{"compound": "ilmenite-type NiMnO₃", "system": "start: HSE06", "method": "spin-polarised G0W0 from HSE06 (with PBE+U's spin-orbit coupling added)", "band gap by G0W0 from HSE06 with spin-orbit coupling [eV]": 3.49, "splitting of the conduction edge between the spins by G0W0 from HSE06 with spin-orbit coupling [eV]": 0.14, "margin from the conduction edge up to the lowest empty d level by G0W0 from HSE06 with spin-orbit coupling [eV]": 0.00}
{"compound": "tetragonal Ho₅O₅Br₃Cl₂", "space_group": "P4/n, tetragonal", "method": "r2SCAN+rVV10", "formation energy [eV/atom]": -3.38}